{"formula": "ordered Mg₀.₇₅Cd₀.₂₅Te", "sg": "P-43m", "case": "Co incorporated on the Cd sublattice (Co_Cd), an ordered alloy", "xc": "DD-RSH-CAM", "remark": "this method missed its lab check", "only stable charge [e]": 0.00}
{"formula": "O-vacancy defect close to the Al₂O₃ (amorphous)/SnO(001) heterointerface", "case": "7.6 Å into the SnO from interface 2, at a site bonded to 4 Sn", "xc": "HSE06+D3(BJ)", "remark": "one site in one model", "net spin moment (charge state +2) [μB]": 0.00, "shortest distance across the vacancy, Sn-Sn (charge state +2) [Å]": 3.81}
{"formula": "InGaZnO₄ quenched into the amorphous state at 270 K ps⁻¹", "case": "O atom (bonded to 1 In and 2 Ga; 3.13 Å from the defect) at an O vacancy (charge +2; the missing O was bonded to 1 In, 1 Ga and 1 Zn; nearest metals Zn at 1.9 Å, In at 2.2 Å, Zn at 2.5 Å, Ga at 3.1 Å and Zn at 3.4 Å)", "xc": "r2SCAN", "remark": "not checked against measurements; a learned potential made the glass; includes a lasting rearrangement of the glass; without the cell's charged background, about 0.2 eV higher per unit of positive charge; with the core hole its sign may differ", "initial-state O 1s binding-energy shift (relative to its element's mean in the defect-free film) [eV]": -0.12, "initial-state O 1s binding-energy shift (relative to the same atom without the defect) [eV]": 0.08}
{"formula": "Si₂H₆ on MnP-type RhSi(011) (axes b < a < c), Si termination, precovered with 12.6 Si per nm²", "case": "1.58 nm² cell", "xc": "rev-vdW-DF2", "remark": "the search may have missed a lower arrangement of the layer", "Si-H bond length within the adsorbate [Å]": 1.50, "Si-Si bond length within the adsorbate [Å]": 2.35}
{"formula": "4H-SiC", "sg": "P63mc", "case": "Mg on Si's site next to Mg on Si's site, on the hexagonal site of Si and the quasi-cubic site of Si, net spin 2 μB at charge 0 and 3 μB at charge -1, in a metastable form at charge -1", "xc": "HSE06 + one-dimensional multiphonon theory", "remark": "the spin is unsure; may be a broken-symmetry spin state; from an extrapolated curve; near or past the s-wave limit, so it only shows fast capture; depends on where the coupling is taken; such values missed their lab check badly, and real capture can be far faster", "direct multiphonon capture cross-section at 300 K (hole capture at charge -1) [cm²]": 1.9e-14, "direct multiphonon capture cross-section at 150 K (hole capture at charge -1) [cm²]": 3.1e-14, "direct multiphonon capture cross-section at 450 K (hole capture at charge -1) [cm²]": 1.6e-14, "direct multiphonon capture coefficient at 300 K (hole capture at charge -1) [cm³/s]": 1.7e-07, "activation energy of the capture cross-section near 300 K (hole capture at charge -1) [eV]": -0.01}
{"formula": "initially bare Ge(100), with buckled dimers (p(2×2)), then modified (added O: 18.8 per nm²)", "case": "recoil ejection of GeO from the surface, kick along the outward normal to the group GeO as a whole with ligands that it shared with its neighbours, which has 3 Ge-O and 1 O-Ge bonds to the surface and whose Ge lies 1.11 Å below the highest atom, 1.28 nm² cell at 0 K", "xc": "RPBE on r2SCAN geometries", "remark": "the same calculation in r2SCAN missed its lab check on differences between elements' cohesive energies", "frozen-atom removal energy (to take neutral GeO far away with every atom frozen) [eV]": 9.07}
{"formula": "a single Zr adatom at an A step (with a square microfacet) of Re(0001)", "xc": "transition-state theory on RPBE with r2SCAN+rVV10's prefactor", "remark": "the same calculation in r2SCAN+rVV10 missed its lab check on barriers; only a scale, as the barrier is under 3 kT", "rate per path of hopping on the terrace (250 °C) [s⁻¹]": 1.3e+11, "rate per path of hopping on the terrace (400 °C) [s⁻¹]": 2.3e+11}
{"formula": "a-In-Ga-O (cation ratio In:Ga = 3:1)", "case": "In atom (bonded to 6 O at 2.10 to 2.42 Å), defect-free, quenched sample 7", "xc": "HSE06 on r2SCAN geometries", "remark": "such values missed their lab check, which had only other elements; a learned potential made the glass; the sign means little, as η is near 1", "quadrupole coupling C_Q of ¹¹⁵In [MHz]": -235}